DFT results

r²SCAN gives tetragonal SiO<sub>2</sub> (silicon dioxide) [P4<sub>1</sub>2<sub>1</sub>2] (α-cristobalite structure, in tension along [100], other stresses relaxed) a distance between the Si-O neighbours that the load stretches most (at 30% tensile strain) of 1.739 Å, a distance between the Si-O neighbours that the load stretches most (at 32.5% tensile strain) of 1.759 Å, a distance between the Si-O neighbours that the load stretches most (at 35% tensile strain) of 1.781 Å, a distance between the Si-O neighbours that the load stretches most (at 36.7% tensile strain) of 1.796 Å, a distance between the Si-O neighbours that the load stretches most (at 37.1% tensile strain) of 1.825 Å and a distance between the Si-O neighbours that the load stretches most (at 37.5% tensile strain) of 1.852 Å.